First-principles data

r2SCAN run on CdZrO3 (Pnma) (remark: doubtful) finished: directional harmonic mean hole mass ⟨1/m_h*⟩⁻¹ = 4.551 m₀